Within DFT (PBEsol), a neutral Al antisite on the Rh site (site 3 of 5) in tetragonal AlCuRh14 in P4/mmm, #123 (32-atom supercell, elemental reference states) is found to have an E_f of -1.62 eV.

Within SOGGA, the neutral Kr interstitial in tetragonal Bi3Pd12Zr in P4/mmm, #123 (32-atom supercell, elemental reference states) (remark: doubtful: it includes the strain energy of another functional's geometry) is found to have an E_f of 5.07 eV.

A neutral Co antisite on the Pt site in tetragonal PtCo2Ti in P4/mmm, #123 (32-atom supercell, elemental reference states) was studied in SOGGA (remark: doubtful: it includes the strain energy of another functional's geometry), where its E_f equals 1.35 eV.

A neutral missing Ga atom (site 4 of 4) in monoclinic AlGa4P3As2 in Cm, #8 (30-atom supercell, elemental reference states) was studied in r2SCAN+D3(BJ)-ATM, where its E_f equals 4.74 eV.